Simulation summary

With vdW-DF-cx, we obtain for VRuBa2O6 [P4/mmm, No. 123] a net magnetic moment μ of 0.14 μB per atom.
With PBEsol, we obtain for TaTi [Cmmm, No. 65] a volume of 17.0 Å³ per atom.
As measured, RuO2 (P42/mnm) has a formation enthalpy of -72.8 kcal/mol, or -1.05 eV/atom (298 K). Calculations on RuO2 [P42/mnm] with PBEsol (remark: doubtful: it includes the strain energy of another functional's geometry) yield an enthalpy of formation of -1.14 eV/atom.
Calculations on ZrBaO3 [I4/mcm, No. 140] (-1% uniaxial strain along [001]) with PBEsol yield a softest optical mode frequency at q = 0 (negative if unstable) of -49.57 1/cm.
With PBEsol, we obtain for ZnMgO2 [Cm, No. 8] (-3% biaxial strain in the (001) plane, other dimensions held) a strain energy per atom of 22.59 meV atom⁻¹ and a mean biaxial stress (tension positive) of -10.45 GPa.
Calculations on Sn3SiO8 [Cmmm] (+3% uniaxial strain along [001]) with PW91 yield a volume of 11.7 Å³ per atom.
Calculations on AlScN2 [P3m1, No. 156] with PBE yield a computed lowest direct bandgap of 2.915 eV.
Calculations on InNiCuAg [F-43m, No. 216] with r²SCAN yield a volume of 15.0 Å³ per atom.